{"compound": "clean Ru(0001) vs. SiOCH modelled as methylated a-SiO2 with 2.8 Si-CH3/nm² and 1.4 OH/nm²", "system": "initial uptake of RuO4 after the inhibitor butylphosphonic acid (100 Pa; a full layer wherever it stays), precursor partial pressure 10 Pa", "method": "transition-state theory on r2SCAN+rVV10 (no better than guessing on published processes)", "remark": "this method missed its lab check on sticking probabilities; first steps on ideal surfaces, not a film's selectivity; one patch of a glass that a learned potential made; the limits are for a further step that takes 1 s or no time; the slab may have a lower form; this approach missed its lab check on selectivity; uptake on Ru(0001) may be too low; uptake on SiOCH may be too low", "lower limit of log10 of the uptake-rate ratio Ru(0001)/SiOCH at 150 °C": 2.7, "upper bound for the uptake rate on Ru(0001) relative to that on SiOCH, as log10, at 150 °C": 10.0}